First-principles data

crystal, symmetry, case, method, remark, result
oxygen-vacancy–hydrogen complex near the interface of an amorphous SiO₂ film on amorphous InGaZnO₄, -, "5.6 Å deep in a-SiO₂, measured from interface 2", r2SCAN, one site in one model; the passivant doesn't stay bonded at the defect; its depth differs with its charge; not checked against measurements, "E_bind of H (isolated-atom reference, positive = stable against loss of the atom), same charge +2 with and without the atom 1.68 eV"
the product complex of the gas-phase ligand exchange WH2F4 + SiH4 → WH3F3 + SiH3F, -, singlet, r2SCAN-D4//ωB97X-D3(BJ), not checked against measurements, relative enthalpy at 298 K (vs. separated reactants) -60.6 kJ/mol
hexagonal tungsten diselenide, "P6₃/mmc, No. 194", "2H, relaxed (pure) shear in the (101̄0)[1̄21̄0] system", r2SCAN+rVV10, not checked against measurements, engineering shear strain γ_m corresponding to the stress maximum 21 %
reaction NiCp(NO)* → Ni(NO)* + (Cp)* on Al/Ni-terminated NiAl(110) precovered with 3.0 (Cp) per nm², -, in-plane cell area 1.64 nm², rev-vdW-DF2, "this method missed its lab check on clean surfaces' barriers; a lower path may have been missed; only an estimate, as no saddle converged", barrier height from the adsorbed reactant to the transition state 2.28 eV; transition-state energy relative to the gas-phase reactant 0.70 eV